crystal, symmetry, case, functional, remark, result
gaseous Mo((CH3)3CNH)I3, -, -, r2SCAN-D4//ωB97X-D3(BJ), "the singlet is spin-contaminated, so the true gap may be twice this", singlet–triplet splitting E(S) − E(T) 35.7 kJ mol⁻¹
Pd-doped (10-11)[1-210] symmetric tilt GB in hcp Ru, -, one solute atom per 0.66 nm², GGA-PBEsol, only its sign in r2SCAN was checked against measurements, "change in ideal work of separation per segregant atom, Rice-Wang thermodynamic model, segregant at its most favourable site on either fracture surface (negative if embrittling) -0.98 eV"
tetragonal ZrO2, -, "Co-on-Zr substitution, in the growth that favours it most, with chemical potentials relative to the elements of -1.77 eV for Co and -8.96 eV for Zr", r2SCAN with HSE06 band edges, not checked against measurements, "defect formation energy ΔHD,q (q = -1, EF = EV) 4.12 eV; defect formation energy ΔHD,q (q = -2, EF = EV) 6.62 eV; defect formation energy ΔHD,q (q = -3, EF = EV) 12.32 eV; midgap formation energy 0.91 eV"
reaction MoO2(acac)2* → MoO2(CH3C(O)CHC(CH2)O)(acac)* + H* on Mo(321) precovered with 5.4 CO per nm², -, "1.67 nm² cell, acac: acetylacetonate", optB88-vdW//rev-vdW-DF2, "the same calculation in rev-vdW-DF2 missed its lab check on clean surfaces' barriers; the surface itself rearranges; the layer rearranges into a higher form than its reference, and a lower one may exist; the clean surface was searched harder than the layer; it binds differently on the clean surface", "TS energy shift, covered minus clean surface, gas-referenced 2.29 eV"
cuprite (Cu2O), -, "Cu monovacancy, net spin 1 μB at charge 0 and 0 μB at charge -1, in a metastable form at charge 0", HISS, -, mass-weighted displacement ΔQ between charge states 0 and -1 1.80 amu^½ Å; maximum atomic displacement between charge states 0 and -1 0.11 Å
O interstitial near the amorphous HfO2/amorphous In2O3 interface, -, "3.0 Å into the amorphous HfO2 from interface 2, bonded to 3 Hf + 1 O at charge 0, bonded to 3 Hf at charge -2", HSE06 hybrid DFT, one site in one model; this method missed its lab check; includes rebonding, mass-weighted displacement ΔQ between charge states 0 and -2 16.7 amu^½ Å
alpha-AlF3, -, Se-on-F substitution, HSE06 hybrid DFT, the host's gap may be too narrow; not checked against measurements, ε(+3/+1) − Ev 3.18 eV; Ec − ε(+3/+1) 7.36 eV; ε(+1/0) − Ev 4.40 eV; donor ionization energy (+1/0) 6.15 eV; acceptor ionization energy (0/−1) 6.73 eV; Ec − ε(0/−1) 3.81 eV
clean Co(0001), -, "ordered monolayer of the thiol C18H38S (R-SH → RS* + ½ H2, R = octadecyl), 5.44 molecules per nm², 2 per cell", optB88-vdW on rev-vdW-DF2 geometries, not checked against measurements, "average reaction energy per adsorbate (uncoated surface and gas as reference, negative = favourable) -3.73 eV"
"MeOH adsorbed on fluorinated hexagonal La2O3(0001), with 15.0 F per nm²", -, "coverage 0.83 per nm², intact", r2SCAN+rVV10, "not checked against measurements; one of several forms of this termination; the surface is metastable, as it has a lower form; a bond of the surface opens", adsorption energy E_ads (negative = exothermic) -0.90 eV
rutile (TiO2), -, "Cr-on-Ti substitution, charge -1, spin 3/2, about D2h symmetry, nucleus: Ti with 6 O at 1.89 to 2.00 Å, 2.91 Å from the atom with the most spin, mean of 2 alike", r2SCAN on HSE06 geometries, hardly checked against measurements for such a metal; in a test radical the isotropic part was over 25% off the all-electron value, isotropic hyperfine parameter a for ⁴⁷Ti -1.36 MHz; dipolar hyperfine constant T for ⁴⁷Ti (A∥ = a_iso + 2T) -0.11 MHz
reaction Mo((CH3)3CN)2(N(CH3)2)2* → Mo((CH3)3CN)2(N(CH3)2)* + N(CH3)2* on Si-terminated Mo3Si(110), -, -, r2SCAN+rVV10//rev-vdW-DF2, "the same calculation in rev-vdW-DF2 missed its lab check; the barrier may be far too high, as the path may not begin at the reactant's lowest pose", activation energy from the adsorbed reactant 1.03 eV
cubic diamond (C), -, "substitutional Cd, charge -1, spin 1/2, about C3v symmetry, nucleus: C with 4 C at 1.49 to 1.56 Å, 1.49 Å from the atom with the most spin, mean of 3 alike", PBEsol on HSE06 geometries, a mean over unlike nuclei or directions, ¹³C Fermi contact term a -10.9 MHz; ¹³C anisotropic hyperfine parameter b (A∥ = a + 2b) 1.05 MHz; net unpaired spin inside the atomic Voronoi polyhedron 0.006 electrons
α-cristobalite SiO2(101) surface with 4.9 single silanol groups per nm², -, "band of the O-H stretch of OH bonded to Hf (the 2nd highest in wavenumber of 3 such; one mode per cell) at the reacting site before the step Hf-O-H* + AlMe3 → Hf-O-AlMe2* + CH4 (earlier: HfCl4 binds at O-H and loses Cl as HCl, then H2O replaces the grafted group's Cl with OH, releasing HCl (three times)), 1.6 nm² cell", r2SCAN+rVV10, -, mean internuclear distance r of the bonds taking part in the stretch 0.959 Å; Cartesian IFC between the bonded atoms in the bond direction 51.2 eV/Å²
hydroxylated α-Al2O3(0001) with 15.3 bridging OH per nm², -, "reaction O-H* + O-Al(OH)2* → (O)2Al(OH)* + H2O (condensation; following O-H* + AlMe3 → O-AlMe2* + CH4 and then O-AlMe2* + H2O → O-AlMe(OH)* + CH4 and then O-AlMe(OH)* + H2O → O-Al(OH)2* + CH4; the grafted Al is bonded to one O and one OH of the surface), 1.37 nm² cell", HSE06-D3(BJ)//r2SCAN+rVV10, -, "computed E_LUMO − E_HOMO of the thin slab before the step (surface states counted) 5.74 eV; E_HOMO (slab, vs. vacuum, before reaction) -6.51 eV; position of the initial slab's lowest empty electronic state relative to E_vac -0.77 eV; computed thin-slab Eg at the TS including surface states 5.87 eV; computed E_gap (thin slab, incl. surface states, after reaction, any gas product removed) 5.82 eV; energy of the slab's highest occupied state with respect to vacuum after reaction and desorption of any gaseous byproduct -6.71 eV"
the aqueous cleavage of the Ge-O bond of Ge(OH)3-OGe(OH)3 (a cluster model of GeO2) by F⁻, -, "2 further explicit waters, etchant at 1 mol/L, associative path", PBE0-D3(BJ)/SMD//B3LYP-D4, this method missed its lab check, "free energy of the pre-reaction complex with respect to the isolated reactants at 25 °C -15.9 kJ mol⁻¹; G(TS1) − G(separated reactants) for Ge–F formation at 25 °C 3.9 kJ mol⁻¹; free energy ΔG of the reaction intermediate referenced to infinitely separated reactants (adduct, 25 °C) -14.2 kJ mol⁻¹; G(TS2) − G(separated reactants) for the Ge–O bond-breaking step at 25 °C 37.1 kJ mol⁻¹; ΔG(separated reactants → product complex) at 25 °C -15.5 kJ mol⁻¹"
otherwise clean GaAs(110), -, "reaction C(CH3)3* → H* + CH2C(CH3)2(g) (β-hydride elimination; the group's β H atom goes to the Ga atom that bore the alkyl) at two bonded surface atoms (Ga-C(CH3)3 and bare As), 1.35 nm² cell", HSE06-D3(BJ)//r2SCAN+rVV10, not checked against measurements; the surface rearranged as it relaxed, "ΔE to the non-interacting products (reaction energy) 1.26 eV; reaction energy, final state = products on the surface before desorption 0.81 eV; energy required to desorb the gaseous product 0.46 eV"
wurtzite AlN, -, "Ti-on-Al substitution complexed with an Y-on-Al substitution, charge 0, spin 1/2, about Cs symmetry, nucleus: Ti with 4 N at 1.96 to 2.05 Å, part of the defect and with the most spin", DD-PBE0 on HSE06 geometries, not checked against measurements, ⁴⁷Ti QCC -28.0 MHz
"aqueous cleavage of the Si-O bond of SiF-O at a corner of the prism Si6O9, on the edge between its two triangles, whose other corners bear H (a cluster model of SiO2) by HF2⁻", -, "3 further explicit waters, etchant at 1 mol/L, associative path", PBE0-D3(BJ)/SMD//B3LYP-D4, "this method missed its lab check; in ωB97M-V/SMD it lies below a neighboring minimum, so is no barrier from that side", "TS3 free energy referenced to the free reactants (H transfer, 25 °C) 20.1 kJ mol⁻¹"
a free-standing (0001) film of 7 cation layers cut from wurtzite (P63mc) AlN, -, "2×2 cell, with 3 × (OH⁻ added on the positive face and H⁺ added on the negative face), doped with 1 Sc for Al per 33 Å² cell, dopants in the middle layers", r2SCAN on r2SCAN+rVV10 geometries, not checked against measurements; sensitive to the arrangement of H; its sign can depend on which middle layer the dopants took, ΔE_vac(doped) − ΔE_vac(undoped) with ΔE_vac taken as positive minus negative polar face -0.07 eV
"rearranged form of amorphous Si3N4 with NH2 and NH, then modified (added HF: 1.7 per nm²)", -, "recoil ejection of Si(NH2)2 from the surface, kick along the outward normal to the group Si(NH2)2 as a whole, which has 2 Si-N bonds to the surface and whose Si lies 1.98 Å below the highest atom, 1.16 nm² cell at 0 K, one trajectory after a recoil of 13.83 eV", r2SCAN molecular dynamics, a learned potential made the glass, maximum substrate atom displacement at the moment of Si(NH2)2 escape 1.18 Å
RuAl(110)/FE-Hf0.5Zr0.5O2(001) (Pca2_1)/RuAl(110) junction at zero bias (short circuit), -, "8 cation planes thick, ordered alloy, CsCl-type RuAl strained to fit the film, abrupt single-domain model, polarization counted from cubic fluorite, with 1/2 F added for each outermost cation at its top interface, polarized away from the top interface", r2SCAN+rVV10, not checked against measurements, polarisation along the film normal at mid-thickness as a proportion of its bulk value 103 %
dissociation of adsorbed AlClF into AlCl* and F* on Al-terminated Ni2Al3(10-11), -, -, harmonic transition-state theory on rev-vdW-DF2, this method missed its lab check on barriers, "200 °C forward rate constant, log10(k/s⁻¹) 9.2; 300 °C forward rate constant, log10(k/s⁻¹) 9.8; 400 °C forward rate constant, log10(k/s⁻¹) 10.2; base-10 logarithm of the per-site reverse rate constant in s⁻¹ at 300 °C and unit coverages 6.9"
Ge, "Fd-3m, No. 227", "undissociated screw dislocation with interstitial Co at its core,, Burgers vector 1/2⟨110⟩, line along ⟨110⟩, core structure: glide set, reconstructed with a double period, one defect per 16.1 Å of line", r2SCAN meta-GGA, this method missed its lab check in Si; the clean dislocation would itself be charged, "binding energy of the defect to the dislocation, positive for attraction, Fermi level 48% of the way from VBM to CBM, charge state 0 at the core vs +1 in the bulk 0.84 eV"
wurtzite ZnO, "P6_3mc, No. 186", "Li-on-Zn substitution complexed with a Mg-on-Zn substitution, charge 0, spin 1/2, about Cs symmetry, nucleus: O with 1 Li at 1.89 Å, 1 Mg at 1.93 Å and 2 Zn at 1.94 Å, 3.36 Å from the atom with the most spin", HSE06 hybrid DFT, -, a_iso(¹⁷O) -2.07 MHz; anisotropic ¹⁷O hyperfine coupling constant b (A∥ = a + 2b) -3.30 MHz; oxygen-17 quadrupole coupling constant (QCC) 2.92 MHz; quadrupolar asymmetry parameter ηQ 0.57; net unpaired spin inside the atomic Voronoi polyhedron 0.018 electrons; Np↑ − Np↓ in the atom's PAW sphere 0.016 electrons